Simulation summary

crystal, space group, system, theory, result
Fe4AlSi3, P4/mmm, -0.8% biaxial strain in the (100) plane, MACE-MPA-0 (machine-learned potential), strain energy Es 2.296 meV per atom; avg. in-plane stress (+ = tension) -4.530 GPa
CaPdAl6, P4/mmm, -, WC, DOS within ~0.2 eV of EF 0.295 states/eV per atom